Simulation summary

r²SCAN+SOC gives orthorhombic Ta5Mo [Cmmm] a volume of 18 Å³/atom.

r²SCAN+rVV10 predicts that orthorhombic Y2Pt2Sn [Immm] has a computed band gap of 0.0 eV.

HSE06+D3(BJ) gives Ga4Te3Se [P3m1] (at 3 GPa) a computed band gap of 0.5 eV.

HSE06 predicts that SrPbAs [Cmcm] (remark: doubtful: it includes the strain energy of another functional's geometry) has a formation energy of -0.6 eV/atom.